{"formula": "bixbyite In2O3", "sg": "Ia-3", "case": "Mg on In's site next to Mg on In's site, charge -1, spin 1/2, on the In site with 6 O at a mean 2.18 Å and the In site with 6 O at a mean 2.19 Å, about C1 symmetry, nucleus: In with 6 O at 2.14 to 2.24 Å, 4.69 Å from the atom with the most spin", "xc": "DD-PBE0 on HSE06 geometries", "remark": "this charge is never the stable one; the isotropic part lacks core polarization", "isotropic part of the ¹¹⁵In hyperfine interaction [MHz]": -36.3, "¹¹⁵In anisotropic HF coupling A_aniso (A∥ = A_iso + 2A_aniso) [MHz]": 2.30}